Nb2Se8TaW (space group Pmm2, #25), neutral V_Nb (site 1 of 2), 48 atoms per supercell; r²SCAN+D3(BJ); mean outward shift of the defect site's first shell of neighbours -0.061 Å; largest shift of a host atom 0.477 Å
Au4Ba3 (space group Immm, #71), (100) slab, 10.9 Å thick; r²SCAN+D3(BJ); density of states within about 0.2 eV of the Fermi level 0.625 states/eV per atom